Task: estimate the DFT (r2SCAN) result for tetragonal Au2GaSc3 (P4/mmm).
Answer: elastic constant (C11) 135 GPa, elastic constant (C12) 85.6 GPa, elastic constant (C13) 88.2 GPa, elastic constant (C33) 139 GPa, elastic constant (C44) 56.7 GPa and elastic constant (C66) 59.8 GPa

Q: What does DFT (r2SCAN) give for orthorhombic P5Sc4Zr (Immm)?
A: The elastic constant (C44) is 62.0 GPa, the elastic constant (C55) is 105 GPa and the elastic constant (C66) is 61.9 GPa.

Q: What does DFT (r2SCAN) give for tetragonal Cu2Ge4NbTi (P4mm)?
A: The elastic constant (C11) is 244 GPa, the elastic constant (C12) is 101 GPa, the elastic constant (C13) is 92.0 GPa, the elastic constant (C33) is 210 GPa, the elastic constant (C44) is 100 GPa and the elastic constant (C66) is 115 GPa.

Q: What does DFT (r2SCAN) give for MgZrN2 (I41/amd)?
A: The elastic constant (C11) is 410 GPa, the elastic constant (C12) is 134 GPa, the elastic constant (C13) is 119 GPa, the elastic constant (C33) is 264 GPa, the elastic constant (C44) is 161 GPa and the elastic constant (C66) is 173 GPa.